[r2SCAN] P substituting on the Al site at the (211) twin interface in the θ phase CuAl2, one solute per 0.74 nm² of boundary area (remark: not checked against measurements; a lower, rearranged form isn't counted): Rice-Wang change in work of separation per solute atom, solute left in its as-cleaved position (negative if embrittling) = -0.25 eV, change in work of separation per unit area (solute left in its as-cleaved position) = -0.05 J m-2, free-surface segregation energy ΔE_seg^FS in CuAl2, relative to the solute on a substitutional bulk site, with the solute where cleavage leaves it (negative = segregation favored) = -0.58 eV